Calculated properties

When an O atom (bonded to 1 H at 0.99 Å and 2 Al at 1.78 to 1.79 Å; bonded to the added H; 2.1 Å into the amorphous Al2O3 from the interface) at interstitial H (charge +1; 1.5 Å into the amorphous Al2O3 from the interface) in a stack of Al2O3 on (001) silicon is calculated with r²SCAN ΔSCF on HSE06 geometries (remark: atoms' shifts narrowly missed their lab check; one small model of the interface), the ΔEB(O 1s) referenced to the average line position inside the a-Al2O3 layer without the defect is 2.42 eV.
We ran HSE06 ΔSCF on r²SCAN+rVV10 geometries on an O atom (in C9H21O3Ti; bonded to C and Ti, and to Zr of the surface) of the adsorbed product of the step O-H* + Ti(OiPr)4 → O-Ti(OiPr)3* + iPrOH on hydroxylated monoclinic ZrO2(001), with 7.5 bridging OH per nm² (coverage 0.93 per nm²) (remark: not checked against measurements; the product may have lower forms) and found that its O 1s binding energy shift referenced to the O bonded to C and Ti in gas-phase TTIP is -0.14 eV.
When a carbon–tin defect pair (CO–SnHf) in monoclinic HfO2 [P2_1/c, #14] (charge +2, on the O site with 3 Hf at 2.04 to 2.14 Å, atom: O with 1 C at 1.44 Å and 2 Hf at 2.16 to 2.17 Å, 1.4 Å from the defect) is calculated with HSE06 ΔSCF on r²SCAN geometries (remark: such values missed their lab check), the O 1s core-level shift relative to the same site in the perfect crystal is 1.85 eV and the O 1s XPS chemical shift vs. the mean of all oxygen sites in the defect-free crystal is 1.59 eV.
When an O atom (neighbours Zn at 1.91 Å (which has 4 O), Zn at 2.00 Å (5 O), In at 2.11 Å (6 O), Zn at 2.40 Å (5 O)) in non-crystalline In-Zn oxide of metal composition In:Zn = 1:2 (defect-free, quenched sample 3) is calculated with r²SCAN ΔSCF (remark: not checked against measurements; a learned potential made the glass), the O 1s chemical shift in binding energy, referenced to the average of all O sites in the defect-free film is -0.84 eV.
We ran HSE06 ΔSCF on r²SCAN geometries on an O atom (of a hydroxyl; neighbours Zn at 2.06 Å (which has 5 O), Zn at 2.08 Å (4 O), Ga at 2.09 Å (5 O); H at 0.974 Å; 0.97 Å from the defect) at interstitial H (charge -1; as a hydroxyl; nearest metals Zn at 2.5 Å, Ga at 2.6 Å, Ga at 2.6 Å, Zn at 2.7 Å and Zn at 2.9 Å) in non-crystalline Ga-Zn oxide of metal composition Ga:Zn = 1:1 (remark: a learned potential made the glass; metals trap two of the electrons; without the cell's charged background, about 0.2 eV higher per unit of positive charge) and found that its O 1s chemical shift in binding energy, referenced to the average of all O sites in the defect-free film is 0.71 eV.
We ran PBEsol ΔSCF on HSE06 geometries on an O atom (bonded to 1 Ge at 1.84 Å and 2 Al at 1.85 to 1.92 Å; 1.8 Å from the defect's centre; 1.5 Å into the amorphous Al2O3 from the interface) at a Ge dangling bond (backed by three Ge) (charge +1; 0.3 Å into the Ge from the interface) in a stack of Al2O3 on (001) germanium (remark: atoms' shifts narrowly missed their lab check; one small model of the interface; includes a wider rearrangement of the stack; a final state kept from drawing electrons into an empty level) and found that its ΔEB(O 1s) referenced to the average line position inside the a-Al2O3 layer without the defect is 0.02 eV, its initial-state term of the O 1s XPS chemical shift, measured from the mean peak position within the amorphous Al2O3 layer of the model without the defect is 1.11 eV and its O 1s CLS, screening part (ref. mean line inside defect-free a-Al2O3) is -1.09 eV.
When an O atom (bonded to 3 Hf at 2.05 to 2.12 Å; 0.3 Å from the defect's centre; 3.1 Å into the monoclinic HfO2 from the interface) at an O vacancy (charge +2; 3.4 Å into the monoclinic HfO2 from the interface) in a stack of monoclinic HfO2(001) film on an amorphous SiO2 substrate is calculated with PBEsol ΔSCF on HSE06 geometries (remark: atoms' shifts narrowly missed their lab check; one small model of the interface; atoms move off their sites; the defect has rebonded away from its first site), the EB(O 1s, with defect) − EB(O 1s, same atom without defect) is 1.25 eV, the initial-state term of ΔEB(O 1s) relative to the same atom in the defect-free model is 1.37 eV and the O 1s ΔBE, final-state part (with defect minus without, same atom) is -0.12 eV.
We ran r²SCAN ΔSCF on an O atom (neighbours Ga at 1.80 Å (which has 4 O), Zn at 1.94 Å (4 O), Zn at 1.99 Å (4 O)) in non-crystalline In–Ga–Zn oxide with [In]:[Ga]:[Zn] = 1:3:6 (defect-free, quenched sample 7) (remark: not checked against measurements; a learned potential made the glass) and found that its O 1s chemical shift in binding energy, referenced to the average of all O sites in the defect-free film is -0.39 eV.
When an O atom (bonded to 1 H at 0.97 Å, 1 Ga at 1.83 Å and 1 In at 2.23 Å; bonded to the added H; 2.0 Å into the amorphous InGaZnO4 from the interface) at an O vacancy with added H (charge +3; 2.4 Å into the amorphous InGaZnO4 from the interface) in a stack of amorphous InGaZnO4 capped with amorphous SiO2 (model no. 2) is calculated with r²SCAN ΔSCF on HSE06 geometries (remark: atoms' shifts narrowly missed their lab check; one small model of the interface; includes a wider rearrangement of the stack; an unsure alignment; atoms move off their sites; the passivant doesn't stay bonded at the defect), the ΔEB(O 1s) referenced to the average line position inside the a-InGaZnO4 layer without the defect is 1.95 eV.
We ran HSE06 ΔSCF on an O atom (bonded to 3 Hf at 2.06 to 2.56 Å and 1 Zn at 2.13 Å; 2.2 Å from the defect's centre; 1.6 Å into the amorphous HfO2 from the interface) at an O vacancy (charge +2; 3.3 Å into the amorphous HfO2 from the interface) in a stack of bilayer of a-HfO2 on top of a-InGaZnO4 (remark: atoms' shifts narrowly missed their lab check; one small model of the interface) and found that its ΔEB(O 1s) referenced to the average line position inside the a-HfO2 layer without the defect is 0.56 eV.
When an O atom (bonded to 3 Si at 1.73 to 1.96 Å; 0.4 Å from the defect's centre; 1.1 Å into the 4H-SiC from the interface) at a C vacancy (charge 0; 0.8 Å into the 4H-SiC from the interface) in a stack of 4H-SiC(11-20) with an overlayer of SiO2 is calculated with HSE06 ΔSCF (remark: atoms' shifts narrowly missed their lab check; one small model of the interface; atoms move off their sites), the EB(O 1s, with defect) − EB(O 1s, same atom without defect) is 1.04 eV.
We ran LAK ΔSCF on r²SCAN geometries on a random atom in Ga2O3 (amorphous) (defect-free) (remark: not checked against measurements; a learned potential made the glass) and found that its mean O 1s binding energy of 64 sites minus that of all O atoms in the defect-free film is -0.04 eV, its lowest O 1s core-level shift among 64 sites, relative to the mean O 1s binding energy of the defect-free film is -1.10 eV, its O 1s binding energy minus its mean over O atoms in the defect-free film, highest of 64 sites is 0.95 eV, its 1σ width of the O 1s core-level shift (CLS) distribution for 64 sites is 0.49 eV, its mean O 1s core-level binding-energy shift over the 3 sites bonded to 2 Ga (relative to the O mean in the defect-free film) is -0.74 eV and its mean O 1s core-level binding-energy shift over the 56 sites bonded to 3 Ga (relative to the O mean in the defect-free film) is -0.01 eV.
When an O atom (bonded to 2 Ge at 1.74 to 1.77 Å with an angle of 128°; 3.2 Å from the defect's centre; 0.6 Å into the amorphous GeO2 from the interface) at a Ge dangling bond (backed by three Ge) with added F (charge 0; 0.7 Å into the Ge from the interface) in a stack of GeO2/Ge(001) system with nitrogen incorporation is calculated with r²SCAN ΔSCF on HSE06 geometries (remark: atoms' shifts narrowly missed their lab check; one small model of the interface), the EB(O 1s, with defect) − EB(O 1s, same atom without defect) is -0.14 eV.
When the O atom (of those within 4 Å) whose 1s level changes most at an O vacancy holding one H (charge +1) in non-crystalline Ga-Zn oxide of metal composition Ga:Zn = 2:1 is calculated with LAK ΔSCF on r²SCAN geometries (remark: not checked against measurements; a learned potential made the glass; without the cell's charged background, about 0.2 eV higher per unit of positive charge; some sites include a lasting rearrangement of the glass), the mean O 1s binding energy of 25 sites minus that of all O atoms in the defect-free film is 0.23 eV, the lowest O 1s core-level shift among 25 sites, relative to the mean O 1s binding energy of the defect-free film is -0.86 eV, the O 1s binding energy minus its mean over O atoms in the defect-free film, highest of 25 sites is 1.19 eV, the ΔBE(O 1s) vs. the defect-free film's O mean, avg. of the 7 sites bonded to 2 Ga + 1 Zn is -0.04 eV, the ΔBE(O 1s) vs. the defect-free film's O mean, avg. of the 3 sites bonded to 2 Ga + 2 Zn is 0.49 eV and the mean O 1s core-level binding-energy shift over the 8 sites bonded to 3 Ga (relative to the O mean in the defect-free film) is 0.69 eV.
We ran PBEsol ΔSCF on HSE06 geometries on an O atom (bonded to 1 B at 1.37 Å and 1 Si at 1.66 Å with an angle of 144°; bonded to the added B; 5.4 Å into the amorphous Si4O5N2 from the interface) at a Si dangling bond (backed by two N and one O) with B in place of the Si (charge 0; 4.0 Å into the amorphous Si4O5N2 from the interface) in a stack of Si4O5N2 on (001) silicon (remark: atoms' shifts narrowly missed their lab check; one small model of the interface) and found that its EB(O 1s, with defect) − EB(O 1s, same atom without defect) is 0.13 eV, its initial-state term of ΔEB(O 1s) relative to the same atom in the defect-free model is 0.03 eV and its O 1s ΔBE, final-state part (with defect minus without, same atom) is 0.10 eV.
We ran HSE06 ΔSCF on r²SCAN geometries on the O atom (of those within 4 Å) whose 1s level changes most at an O vacancy (charge +2) in amorphous In-Ga oxide (In:Ga = 3:1) (remark: not checked against measurements; a learned potential made the glass; without the cell's charged background, about 0.2 eV higher per unit of positive charge; some sites aren't minima in HSE06; some sites include a lasting rearrangement of the glass) and found that its ΔBE(O 1s) vs. the defect-free film's O mean, avg. of the 6 sites bonded to 3 In + 1 Ga is 0.45 eV and its mean O 1s core-level binding-energy shift over the 8 sites bonded to 4 In (relative to the O mean in the defect-free film) is 0.44 eV.